Computed values

compound  symmetry  theory  result
sodium lithium fluoride (Na₃LiF₄)  Cmmm  r²SCAN shifted to the HSE06 gap  direct optical absorption onset E_onset at 1 μm⁻¹ 9.01 eV; calculated E_onset − Eg 0.00 eV; direct optical absorption onset E_onset at 10 μm⁻¹ 9.33 eV; α_dir(589 nm) 0.00 per μm; limiting efficiency of a 0.5-micrometre-thick solar cell based on the direct absorption spectrum 0.0 %
nickel platinum germanide (Ni₂Pt₃Ge)  Cmmm  DFT (r2SCAN)  average Bader volume per Ni atom 10.1 Å³; average Bader volume per Pt atom 16.9 Å³; average Bader volume per Ge atom 11.7 Å³
scandium vanadium iron boride (Sc₂VFe₅B₂)  P4/mbm  DFT (r2SCAN)  net magnetic moment μ 0.0 μ_B/atom
Ba2MgAs2  P21/c  r²SCAN+rVV10  EFG Vzz (Mg) -0.40 ×10²¹ V/m²; Mg quadrupolar asymmetry parameter ηQ 0.50; magnitude of e²qQ/h at the Mg site 1.95 MHz; highest-frequency Mg NQR line 0.558 MHz